Computed values

tetragonal Zr4CuP in P4/mcc, compare: mixture; DFT (LDA); calculated E_g (LDA): 0.00 eV